Simulation summary

Q: What does rev-vdW-DF2//r²SCAN+rVV10 give for the reaction Ru(tmm)(CO)3 → Ru(tmm)(CO)3* (between the inhibitors; Ru(tmm)(CO)3 = tricarbonyl(trimethylenemethane)ruthenium) at a full inhibitor layer of butylamine (bound by BuNH2 → C4H10N* + ½ H2; 2.5 per nm²) on clean Ru(0001) (1.57 nm² cell) (remark: not checked against measurements; the inhibitors move aside, over an unknown barrier)?
A: The reaction energy from the separated reactants to the adsorbed products is -2.47 eV.

Q: What does ωB97M-V//r²SCAN+rVV10 give for the reaction [C6H6N]* + Hf(OiPr)4 → OiPr* + [C6H6N]Hf(OiPr)3 (Hf(OiPr)4 = tetraisopropoxohafnium) at a full inhibitor layer of aniline (bound by aniline + OH* → C6H6N* + H2O; 4.2 per nm²), less one molecule per cell, on amorphous HfO2 with 6.7 OH per nm² (1.19 nm² cell) (remark: not checked against measurements; in the adsorbed product the ligand only bridges to the surface; one patch of a glass that a learned potential made)?
A: The reaction energy from the separated reactants to the adsorbed products is -1.34 eV.